First-principles data

formula & system & method & remark & net areal density of Al atoms added per cycle at 200 °C [atoms/nm²] & net areal density of Rh atoms added per cycle at 200 °C [atoms/nm²] \\
\hline
thermal ALD of RhAl on Al/Rh-terminated RhAl(110) using Rh(CH2CHCH2)(CO)2, AlCl3 and H2 in sequence & doses: 10 Pa for 2 s then 100 Pa for 10 s then 100 Pa for 10 s, with 5 s purges & a mean-field microkinetic model on r2SCAN+rVV10//rev-vdW-DF2 (worse than guessing on published processes) & this model missed its lab check; the model has no sink for the precursor's carbon, so any that stays limits growth; self-limited growth, off the film's composition, with solid Al2O3 favoured & 0.074 & 3.1 \\